First-principles data

- CuHS (space group Aem2): HLE17 electron effective mass m* 0.38 mₑ
- cubic CuAlF4 (space group P-43m): DFT (PBEsol) (remark: doubtful) directionally averaged hole effective mass (harmonic mean) 8.651 mₑ
- orthorhombic PdFeCoNi (space group Pmmm), pressure: 3 GPa: MACE-MPA-0 (machine-learned potential) V/N 12.3 Å³/atom
- monoclinic Ag2Al2S3Te (space group C2), +1.6% strain applied along the [001] axis: MS-PBEl electron effective mass m* 0.22 mₑ